r2SCAN gives an additional C atom in a-Ta4N5 (in one cell, at the highest saddle of the easiest endless path, with nearby atoms N 1.44, Ta 2.03, Ta 2.16, Ta 2.26, Ta 2.44 Å away) (remark: a learned potential made the glass; no mode is imaginary here, as the unstable one also moves the host) a C vibrational frequency (frozen host, lowest of three modes) of 242 1/cm, a vibrational wavenumber of C in the frozen host (intermediate of three modes) of 610 1/cm and a highest of the three C vibrational frequencies with host atoms fixed of 944 1/cm. r²SCAN-D4//ωB97X-D3(BJ) gives gaseous TiMe (name: methyltitanium) (remark: the doublet is spin-contaminated, so the true gap may differ much) a doublet-state electronic energy with respect to the quartet state of 0.48 eV. transition-state theory on PBEsol with r²SCAN+rVV10's prefactor gives a single Rh atom adsorbed on Ta(100) (remark: the same calculation in r2SCAN+rVV10 missed its lab check on barriers) an adatom hop rate per path along the easy diffusion direction at 25 °C of 9.4e-20 s⁻¹, an adatom hop rate per path along the easy diffusion direction at 100 °C of 2e-13 s⁻¹, an adatom hop rate per path along the easy diffusion direction at 250 °C of 3.2e-06 s⁻¹ and an adatom hop rate per path along the easy diffusion direction at 400 °C of 0.031 s⁻¹. HSE06 ΔSCF on r²SCAN+rVV10 geometries gives a C atom (in C9H24HfN3; bonded to 3 H and N; one of 3 alike) of the adsorbed product of the step O-H* + Hf(NEtMe)4 → O-Hf(NEtMe)3* + HNEtMe on hydroxylated α-Al2O3(0001), with 15.3 bridging OH per nm² (coverage 0.73 per nm²) (remark: not checked against measurements; the product may have lower forms) a C 1s CLS (reference: C bound to 3 H and 1 N in gas-phase TEMAHf) of -1.48 eV. HSE06 gives the La_Al substitutional defect in an Mo(110)/amorphous Al2O3/Mo(110) metal-insulator-metal stack (interface 1, a-Al2O3 side, 8.5 Å from the electrode's surface plane, site bonded to 4 O, 8.9×10¹³ /cm²) (remark: one site in one model) a charge state adopted at the electrode's Fermi energy of 0.00 e, a number of electrons transferred from the defect to the electrode (Bader) of 0.14, a d_min of the La atom (bond to O) of 2.24 Å and a Bader charge on La of 2.26 e. PW6B95-D3(BJ)//ωB97X-D3(BJ) predicts that the precursor complex for gas-phase conversion of MoOF4 and C6H5OH into MoO(OC6H5)F3 and HF (singlet; second reactant: a molecular model of a phenolic hydroxyl; surface modeled: an oxidised carbon mask, or a resist) (remark: not checked against measurements) has an enthalpy change from the free reactants at 298 K of -55.4 kJ/mol. PBEsol ΔSCF on r²SCAN+rVV10 geometries predicts that a surface Hf atom (bonded to 6 O, and to N of the adsorbate; 1.2 Å below the adsorbate-free surface's top heavy atom) beside reacted SiMe3(NHSiMe3) (split into C3H9Si (on O) and C3H10NSi (on Hf)) on bare, unpassivated (-111) surface of the monoclinic polymorph of HfO2 (θ = 0.76 nm⁻²) (remark: its lab check passed, but had no case like this; other products may be lower; less sure for a transition metal in a compound) has a Hf 4f7/2 binding energy shift relative to the substrate peak of -0.31 eV. HSE06 (relaxed in HSE06) predicts that an interstitial O2 molecule in amorphous In-Zn oxide (In:Zn = 1:1) (at a site beside a void where it rests at charge 0 as a triplet O2 molecule, with O bonded to no metal, and O bonded to no metal) (remark: a learned potential made the glass; not checked against measurements, and a related check on crystals missed; one site in one model) has a transition level ε(0/2-) measured down from the CBM of 1.06 eV. rev-vdW-DF2//r²SCAN+rVV10 gives tetrakis(dimethylamido)hafnium adsorbed on bare C54-TiSi2(001) (1.57 nm² cell) (remark: not checked against measurements; the slab has a lower form) an adsorption energy for molecular (undissociated) adsorption, negative if favourable of -3.19 eV. HISS gives Zn on Si's site in alpha-quartz SiO2 (space group P3221) (net spin 2 μB at charge +2 and 1 μB at charge +1) (remark: it has rearranged away from the named sites; the same atoms are lower as another defect; the spin is unsure; this method missed its lab check) a transition level ε(2+/1+) measured from the VBM of 0.77 eV and a transition level ε(2+/1+) measured down from the CBM of 8.20 eV. PBEsol predicts that Hf-doped rutile TiO2 (1 Hf replacing Ti in 8 formula units) (fully strained epitaxial (101) film on MoO2, P1 phase, ideal rutile axes, monodomain, T = 0 K, fixed strain) (remark: the same calculation in r2SCAN+rVV10 missed its lab check; for one orientation of the dopants; the cell is polar, so this may be a frozen ferroelectric's response; undoped rutile TiO2 comes out much too soft) has a static relative permittivity εr (lowest principal value) of 61.8, a second-largest eigenvalue of the total (electronic + ionic) dielectric tensor of 141 and a maximum static dielectric eigenvalue ε_max of 185. PBE0-D3(BJ) predicts that the gas-phase reaction Ti(NEt2)(OMe)3 → Ti(NHEt)(OMe)3 + C2H4 (remark: not checked against measurements) has a ΔH‡ (298 K), one step of 269.8 kJ/mol and a single-step entropy of activation, ΔS‡, at 298 K and 1 bar of -5 J/(mol K). RPBE//rev-vdW-DF2 predicts that Rh(CH3NC(CH3)NCH2)(CO)2 adsorbed on Rh(111) precovered with 23.5 B per nm² (1.57 nm² of surface per periodic cell) (remark: the same calculation in rev-vdW-DF2 missed its lab check on clean surfaces; the surface itself rearranges; the layer rearranges into a lower form than its reference; an adsorbed state may be short-lived; the search may have missed a lower arrangement of the layer) has a reaction energy of formation from solid rhodium and the gases CH4, NH3, H2O and H2 of 8.60 eV. B3LYP-D4/C-PCM gives the third transition state in the aqueous cleavage of the Si-N bond of SiF3-NHSiH3 (a cluster model of silicon nitride) by water (helped by NH4⁺) (3 further explicit waters, etchant at 1 mol/L, associative path; at this point: H transfer) a Si–N distance to the leaving group of 1.796 Å and a magnitude of the unstable-mode frequency of 984 1/cm. rev-vdW-DF2 predicts that H substituting for one Cu atom at a depth of 2.1 Å in Cu(111) (H sits at the side of the vacancy, whose formation is included) (remark: metastable, as the impurity lies lower away from the site) has a height of H relative to the top atomic plane of the clean surface of -3.04 Å, a H displacement from the ideal lattice site of 1.70 Å, a shortest H–Cu distance of 1.81 Å, a Bader charge on H of -0.21 e and a largest atomic displacement in the host lattice of 0.06 Å. transition-state theory on optB88-vdW//r²SCAN+rVV10 (no better than guessing on published processes) gives the initial uptake of MoCl5 after the inhibitor butylphosphonic acid (100 Pa; a layer with a one-molecule gap in each cell wherever it stays) on clean TiN(100) vs. a-SiO2 with 4.1 OH/nm² (precursor pressure of 10 Pa) (remark: r2SCAN+rVV10 missed its lab check on sticking probabilities; first steps on ideal surfaces, not a film's selectivity; one patch of a glass that a learned potential made; the limits are for a further step that takes 1 s or no time; the slab has a lower form; this approach missed its lab check on selectivity; uptake on TiN(100) is rough) a lower limit of log10 of the uptake rate on TiN(100) over that on SiO2 at 250 °C of -2.5, a lower limit of log10 of the uptake rate on TiN(100) over that on SiO2 at 400 °C of -4.1, a lower limit of log10 of the uptake rate on TiN(100) over that on SiO2 at 550 °C of -4.4, an upper limit of log10 of the uptake rate on TiN(100) over that on SiO2 at 250 °C of 0.0, an upper limit of log10 of the uptake rate on TiN(100) over that on SiO2 at 400 °C of -0.9 and an upper limit of log10 of the uptake rate on TiN(100) over that on SiO2 at 550 °C of -1.7. PBE0-D3(BJ)/SMD//B3LYP-D4 gives the aqueous oxidation of the Si-Sb bond of SiH2(OH)-SbH2 (a cluster model of antimony-doped silicon) by peracetic acid (3 extra explicit H2O, [etchant] = 1 M, multistep oxidation pathway) (remark: this method missed its lab check; the change with temperature is unreliable; B3LYP-D4 and ωB97M-V disagree, so the saddle may be misplaced) a log10 k (Eyring, per bond, k in s⁻¹, 80 °C, 1 M etchant) of 0.9. transition-state theory on r²SCAN+rVV10 (no better than guessing on published processes) gives the initial uptake of HfCl4 after the inhibitor pyridine (100 Pa; a layer with a one-molecule gap in each cell wherever it stays) on clean Cu(111) vs. amorphous SiO2 with 4.1 OH/nm² (precursor pressure of 10 Pa) (remark: this method missed its lab check on sticking probabilities; first steps on ideal surfaces, not a film's selectivity; one patch of a glass that a learned potential made; the limits are for a further step that takes 1 s or no time; the slab has a lower form; this approach missed its lab check on selectivity; uptake on Cu(111) is rough) a lower limit of log_10[R_uptake(Cu(111))/R_uptake(SiO2)] at 150 °C of -7.9, a lower limit of log_10[R_uptake(Cu(111))/R_uptake(SiO2)] at 250 °C of -9.4, a lower limit of log_10[R_uptake(Cu(111))/R_uptake(SiO2)] at 350 °C of -7.1, an upper limit of the log10 uptake-rate ratio Cu(111)/SiO2 at 150 °C of 0.0, an upper limit of the log10 uptake-rate ratio Cu(111)/SiO2 at 250 °C of 0.0 and an upper limit of the log10 uptake-rate ratio Cu(111)/SiO2 at 350 °C of 0.0. B2GP-PLYP-D3(BJ)//ωB97X-D3(BJ) gives the ionizing collision of an electron with a free SiH2I molecule producing SiH2 + I⁺ + 2e (remark: not checked against measurements) a thermochemical threshold Eth(0 K) of 12.61 eV. HSE06 on r²SCAN geometries gives a Zn atom (neighbours O at 1.94, 1.95, 1.98 and 2.18 Å; nearest metal Ga at 2.78 Å; 2.96 Å from the defect) at interstitial H (charge 0; as H on metal; nearest metals Zn at 1.8 Å, Ga at 2.8 Å, Zn at 2.9 Å, Zn at 3.0 Å and Zn at 3.2 Å) in non-crystalline In–Ga–Zn oxide with [In]:[Ga]:[Zn] = 1:3:6 (remark: a learned potential made the glass; the structure isn't a minimum in HSE06; this form is never the stable one in HSE06) a site-projected s spin magnetisation (PAW sphere) of -0.001 electrons, a p component of the local spin magnetization in the PAW sphere of -0.001 electrons and a d contribution to the atomic spin moment inside the PAW sphere of 0.000 electrons. HSE06 predicts that missing O atom with N added, near the boundary of amorphous HfO2 on amorphous InGa3Zn2O8 (distance from interface 1 into the amorphous HfO2: 2.0 Å) (remark: one site in one model) has a total spin magnetisation in charge state +1 of 0.00 Bohr magnetons, a shortest bond length of the N atom, to O, charge state +1 of 1.492 Å and an atomic charge of N in the intrinsic atomic orbital basis, charge state +1 of -0.71 e. r²SCAN+rVV10 gives 3-hexyne adsorbed on Co(0001), with a full layer of H in fcc hollows (coverage 1.19 per nm², intact) (remark: not checked against measurements; at best metastable, as a reacted form is lower in r2SCAN+rVV10) an Ead (negative values indicate attraction to the surface) of -0.64 eV. r2SCAN gives the complex formed by C on the Si site and O on the N site in β-Si3N4 (charge state -1, at the N site coordinated by 3 Si at 1.73–1.74 Å) an atoms-in-molecules (AIM) charge of one silicon atom 3.3 Å from the defect's center of 3.07 e, an atoms-in-molecules (AIM) charge of one silicon atom 3.5 Å from the defect's center of 3.07 e, an atoms-in-molecules (AIM) charge of one nitrogen atom 3.5 Å from the defect's center of -2.31 e, an atoms-in-molecules (AIM) charge of one nitrogen atom 3.9 Å from the defect's center of -2.32 e, a q_Bader(N) averaged over 3 atoms 4.0 Å from the defect center of -2.32 e and an atoms-in-molecules (AIM) charge of one nitrogen atom 4.8 Å from the defect's center of -2.29 e. transition-state theory on HSE06-D3(BJ)//r²SCAN+rVV10 with a ωB97M-V cluster correction gives the etch step (*Si)2(*SiCl)SiCl + HCl(g) → (*Si)2SiCl2 + *SiHCl (HCl breaking the Si-Si dimer bond; biaxially strained by +2%) on (2×1)-reconstructed Si(100) surface with each dimer atom capped by a single Cl (computational cell spanning 1.23 nm² in the surface plane) (remark: r2SCAN+rVV10 missed its lab check on barriers; a lower path may exist) a log base 10 of the number of barrier crossings per second per open site from the gas at 25 °C and 1 Torr of -26.0, a log base 10 of the number of barrier crossings per second per open site from the gas at 250 °C and 1 Torr of -13.7, a log base 10 of the number of barrier crossings per second per open site from the gas at 600 °C and 1 Torr of -7.0 and a common logarithm of the rate coefficient in s⁻¹ for crossing the barrier from the adsorbed state at 25 °C of -19.9. r2SCAN predicts that an O atom (neighbours Ga at 1.87 Å (which has 4 O), Ga at 1.88 Å (5 O), Ga at 2.02 Å (5 O); 2.95 Å from the defect) at an O vacancy holding one H (charge 0; as H on metal; the missing O was bonded to 3 Ga; nearest metals Ga at 1.9 Å, Ga at 2.0 Å, Ga at 3.0 Å, Ga at 3.0 Å and Ga at 3.0 Å) in amorphous Ga2O3 (remark: not checked against measurements; a learned potential made the glass; this form is never the stable one in HSE06) has a Fermi contact coupling A_iso of ¹⁷O of -54.1 MHz, a ¹⁷O hyperfine tensor eigenvalue closest to zero of -42.1 MHz, a ¹⁷O hyperfine tensor eigenvalue of second-largest magnitude of -42.4 MHz and an oxygen-17 principal hyperfine parameter A of largest magnitude of -77.9 MHz. B2GP-PLYP-D3(BJ)//ωB97X-D3(BJ) gives dissociative electron attachment to gas-phase SnCl3(NH2) producing SnCl3⁻ and NH2 (remark: not checked against measurements) a thermochemical threshold Eth(0 K) of -1.15 eV. r2SCAN predicts that an O atom (bonded to 2 In and 1 Ga; 2.91 Å from the defect) at interstitial H (charge -1; as a hydroxyl; nearest metals In at 2.6 Å, In at 2.6 Å, In at 2.8 Å, Zn at 3.1 Å and In at 3.2 Å) in non-crystalline In–Ga–Zn oxide with [In]:[Ga]:[Zn] = 2:2:1 (remark: such values missed their lab check; a learned potential made the glass; metals trap two of the electrons, and in HSE06 such forms are almost never as stable as charge +1; includes a lasting rearrangement of the glass) has a ¹⁷O quadrupolar coupling constant C_Q of 4.28 MHz and a η (EFG) of 0.79. PBE0-D3(BJ)//ωB97X-D3(BJ) predicts that the SiH2Cl⁻ + Br dissociation channel of electron attachment to an isolated SiH2ClBr molecule (remark: not checked against measurements) has a thermochemical threshold Eth(0 K) of 2.16 eV. scalar-relativistic r²SCAN predicts that an isolated neutral Na–Pt atom pair (lowest-energy electronic solution found) has a HOMO level at 1.2 Å separation of -2.76 eV, a HOMO level at 1.3 Å separation of -3.06 eV, a HOMO level at 1.4 Å separation of -3.62 eV, a HOMO level at 1.5 Å separation of -4.25 eV, a HOMO level at 1.6 Å separation of -4.76 eV and a HOMO level at 1.8 Å separation of -4.59 eV. HISS predicts that an O vacancy with 2 added H near the a-SiO2/a-InGaZnO4 interface (model 2) (distance from interface 1 into the amorphous InGaZnO4: 6.6 Å) (remark: one site in one model; shallow levels aren't counted; the passivant doesn't stay bonded at the defect; includes a wider rearrangement of the stack) has a q for E_VBM ≤ EF ≤ E_CBM in a-InGaZnO4 of 4 e. scalar-relativistic ωB97M-V predicts that an isolated neutral C–Kr atom pair (head-on impact, CM-frame energies, lowest electronic state obtained) (remark: not checked against measurements) has a distance of closest approach at 1 eV of 1.859 Å, a distance of closest approach at 3 eV of 1.598 Å, a distance of closest approach at 10 eV of 1.321 Å, a distance of closest approach at 30 eV of 1.085 Å, a distance of closest approach at 100 eV of 0.830 Å and a distance of closest approach at 300 eV of 0.592 Å. scalar-relativistic LDA predicts that an isolated neutral Rh–Os atom pair (lowest-energy electronic solution found, classical scattering integral over the repulsive part of the pair potential, energy as ECM) (remark: not checked against measurements) has a MTCS at 100 eV of 4.76 Å², a MTCS at 300 eV of 3.29 Å², a MTCS at 1000 eV of 1.98 Å² and a MTCS at 3000 eV of 1.13 Å².